With r²SCAN, we obtain for NiPtAuZn [P4/mmm] (1 + 1 superlattice) a net magnetic moment of 0.16 μB/atom. With rev-vdW-DF2, we obtain for trigonal TiVMo₂Se₄Te₄ [P3m1] (2/2 SL) a net magnetic moment of 0.07 μB/atom.